Simulation summary

LDA gives Hf2VIn (P4/mmm) (-0.5% biaxial strain in the (001) plane) a density of states N(E) averaged over approximately EF ± 0.2 eV of 1.073 states/eV per atom and an average band velocity magnitude at EF of 2.837 10⁵ m/s.